{"formula": "Ba2SrUO6", "sg": "No. 14", "case": "at 300 kelvin", "xc": "r2SCAN", "frequency below which heat is carried in 100 nm grains (50%) [cm-1]": 47, "frequency below which heat is carried in 100 nm grains (90%) [cm-1]": 427}
{"formula": "olivine-type Ca2SiSe4", "case": "at 300 kelvin", "xc": "r2SCAN+rVV10", "frequency below which heat is carried in 100 nm grains (50%) [cm-1]": 49, "frequency below which heat is carried in 100 nm grains (90%) [cm-1]": 122}
{"formula": "BaAg2ZnF8", "sg": "P-1", "case": "at 300 K", "xc": "r2SCAN", "frequency below which heat is carried in 100 nm grains (50%) [cm-1]": 48, "frequency below which heat is carried in 100 nm grains (90%) [cm-1]": 195}
{"formula": "Ba3Al(BO3)3", "sg": "No. 148", "case": "at 600 kelvin", "xc": "r2SCAN", "frequency below which heat is carried in 100 nm grains (50%) [cm-1]": 54, "frequency below which heat is carried in 100 nm grains (90%) [cm-1]": 196}
{"formula": "Ca3AlP3", "sg": "Pnma", "case": "at 300 K", "xc": "r2SCAN", "frequency below which heat is carried in 100 nm grains (50%) [cm-1]": 91, "frequency below which heat is carried in 100 nm grains (90%) [cm-1]": 209}
{"formula": "Li2SrGeS4", "sg": "No. 121", "case": "at 300 kelvin", "xc": "r2SCAN", "frequency below which heat is carried in 100 nm grains (50%) [cm-1]": 69, "frequency below which heat is carried in 100 nm grains (90%) [cm-1]": 190}
{"formula": "Hf(P2S6)2", "sg": "I41/a", "case": "at 300 K", "xc": "r2SCAN", "frequency below which heat is carried in 100 nm grains (50%) [cm-1]": 43, "frequency below which heat is carried in 100 nm grains (90%) [cm-1]": 176}
{"formula": "Li4GeO4", "sg": "Cmcm", "case": "at 300 K", "xc": "r2SCAN", "frequency below which heat is carried in 100 nm grains (50%) [cm-1]": 113, "frequency below which heat is carried in 100 nm grains (90%) [cm-1]": 291}
{"formula": "YNbO4", "sg": "P2/c", "case": "at 600 K", "xc": "r2SCAN", "frequency below which heat is carried in 100 nm grains (50%) [cm-1]": 104, "frequency below which heat is carried in 100 nm grains (90%) [cm-1]": 420}
{"formula": "HgGa4P4Se", "sg": "No. 160", "case": "at 600 kelvin", "xc": "r2SCAN", "frequency below which heat is carried in 100 nm grains (50%) [cm-1]": 92, "frequency below which heat is carried in 100 nm grains (90%) [cm-1]": 152}
{"formula": "Nb2FePtSn2", "sg": "I-42d", "case": "at 600 K", "xc": "r2SCAN", "frequency below which heat is carried in 100 nm grains (50%) [cm-1]": 68, "frequency below which heat is carried in 100 nm grains (90%) [cm-1]": 189}
{"formula": "Ca3ZnON2", "sg": "No. 123", "case": "at 300 kelvin", "xc": "r2SCAN", "frequency below which heat is carried in 100 nm grains (50%) [cm-1]": 117, "frequency below which heat is carried in 100 nm grains (90%) [cm-1]": 320}